DFT results

Within HSE03, the TiTaMo2(001) surface (space group Cmcm) (film 9.0 angstroms in thickness) is found to have a theoretical E_gap of 0.00 eV.